Computed values

formula  symmetry  functional  result
SmAsSe  P4/nmm  r2SCAN meta-GGA  avg. Bader charge (Sm) 1.78 e; avg. Bader charge (As) -0.56 e; avg. Bader charge (Se) -1.22 e
TlTi3C  Pm-3m, no. 221  r2SCAN meta-GGA  zz component of the C electric-field-gradient tensor in its principal axis system 0.02 ×10²¹ V/m²
Bi2AuAgBa  P2_1/m, no. 11  r2SCAN+rVV10  zz component of the Ba electric-field-gradient tensor in its principal axis system -2.20 ×10²¹ V/m²; electric field gradient asymmetry η at the barium nucleus 0.60; size of the Ba NMR quadrupolar coupling C_Q 12.6 MHz; highest Ba NQR frequency 6.64 MHz; zz component of the Ag electric-field-gradient tensor in its principal axis system -3.23 ×10²¹ V/m²; electric field gradient asymmetry η at the silver nucleus 0.47
Li8NbO6  P-1  r2SCAN meta-GGA  zz component of the Nb electric-field-gradient tensor in its principal axis system 5.27 ×10²¹ V/m²; electric field gradient asymmetry η at the niobium nucleus 0.78; size of the Nb NMR quadrupolar coupling C_Q 40.8 MHz; highest Nb NQR frequency 6.45 MHz
UCeO5  C2/c, no. 15  r2SCAN shifted to the HSE06 gap + SOC  direct absorption edge (α = 1 μm⁻¹) 3.29 eV; calculated energy difference ΔE (absorption onset minus band gap) 0.48 eV; direct absorption edge (α = 10 μm⁻¹) 3.70 eV; optical absorption coefficient for vertical transitions at a wavelength of 589 nm 0.00 per μm; η_max of an ideal 0.5 μm thick solar cell (direct transitions only) 2.1 %
C10H26Cl2N6NiO8  P-1, no. 2  r2SCAN+rVV10  opposite-spin valence band edge below the VBM 0.23 eV; energy separation between the spin-up and spin-down conduction band minima 0.06 eV
AuRhLaGe2  P4/nmm, no. 129  r2SCAN meta-GGA  B_0 122 GPa
C10H22O2  P2_1/c, no. 14  r2SCAN+rVV10  elastic constant C46 6.2 GPa
VZnAgO4  I-4, no. 82  r2SCAN meta-GGA  B_0 64 GPa
CuCoHf6  I4/mmm, no. 139  r2SCAN meta-GGA  resistivity–mean free path product along the worst axis 42.2 ×10⁻¹⁶ Ω m²
OsLaGeSi  P2_1/m, no. 11  r2SCAN meta-GGA  cell volume per atom 19.9 A^3/atom
C9H6O  P212121  r2SCAN+rVV10  calculated direct gap E_g^dir 2.68 eV